First-principles data

formula, symmetry, method, computed lowest direct band-gap energy E_dir [eV]
Cs2FrI3F6, C2/m, DFT-PBEsol, 2.726